DFT results

r2SCAN meta-GGA gives NiAs-type iron mononitride (P6₃/mmc) a largest local moment of 2.89 μ_B, a magnetisation μ0M of 0.00 T, a Fermi-level spin polarization magnitude of 0.00 % and an energy of the lowest non-ferromagnetic order relative to the ferromagnetic state of -18 meV per magnetic atom. r2SCAN+U gives monoclinic lanthanum nickel manganese oxide a formation energy per atom of -2.84 eV/atom. r2SCAN meta-GGA predicts that Ga4SbAs3 (P-43m) has a high-frequency dielectric constant of 12.97. DFT (PBEsol) predicts that the (101) surface of HfZnGa2 (P4/mmm) has a surface energy per unit area of 1.62 J/m2. r2SCAN meta-GGA gives ZrW₂N₄ (Cc) a shear modulus G of 133 GPa and an elastic modulus of 343 GPa. r2SCAN, for the best-conducting or the mean polarisation predicts that ScWC₂ (P6₃/mmc) (wavelength: 633, thickness: 10) (remark: above a zero of ε1 at 1.06 eV that is too damped to count) has a lowest plasmon energy for the electric field along the most conductive direction or averaged over directions of 17.12 eV. r2SCAN meta-GGA gives Mg₂PdCu₃ (P6₃/mmc) a formation energy per atom of -0.24 eV/atom. r2SCAN meta-GGA gives Ag₂Be₆ScAlO₁₀ (P3̄m1) a formation energy per atom of -2.62 eV/atom. r2SCAN meta-GGA gives the (001) surface of Sr3LaTi4N8 (P4mm) a surface energy per unit area of 0.79 J/m2. r2SCAN meta-GGA gives Li₆SrCa₆ (Immm) a ρ of 1.37 g/cm^3, a signed distance to the hull of all other phases (positive above) of 39 meV/atom, an energy of cohesion of 1.80 eV/atom and a DOS at EF of 0.80 per eV per atom. r2SCAN meta-GGA predicts that Zr₂O₃S (Pcca) (temperature: 300) has an isotopically pure average lattice thermal conductivity at 300 K (r2SCAN, BTE) of 3.99 W m⁻¹ K⁻¹, a 4-phonon to total scattering rate ratio for heat-carrying modes (phonon BTE, r2SCAN, 300 K) of 8.7 % and a phonon MFP at 50% of cumulative κL at 300 K from the Boltzmann transport equation with r2SCAN of 5.1 nm. r2SCAN meta-GGA predicts that the (111) surface of Fe₃Ni₃B₂ (P2₁) has a surface energy per unit area of 2.43 J/m2. r2SCAN+rVV10 predicts that CsPbSb (P3m1) has a shear modulus G of 11 GPa and an elastic modulus of 28 GPa. r2SCAN's bands fitted to HSE06's (without spin-orbit coupling) predicts that dibismuth tritelluride (Fddd) (temperature: 600, bands: hse06, doping: 19) has a HSE06 band gap of the band structure used (negative for band overlap) of 0.59 eV. r2SCAN meta-GGA gives KTiO2 (R-3m) a shear modulus G of 64 GPa and an elastic modulus of 161 GPa. r2SCAN+rVV10 predicts that delafossite copper scandium oxide (R3̄m) has a shear modulus G of 48 GPa and an elastic modulus of 131 GPa.